Simulation summary

Task: estimate the r2SCAN+rVV10 result for the etch step Cl(g) → Cl (on its neighbour Si), with none of the surface's bonds parted (the first reaction of Cl• near the Si-Si back bond of (*O)(*Si)(*SiCl)SiCl; O inserted in one of its back bonds) on Si(100)-(2×1):Cl with one Cl on each dimer atom (1.18 nm² slab cell) (remark: without the halogen atom's spin-orbit coupling).
Answer: zero-point correction to the adsorption energy before reaction 0.01 eV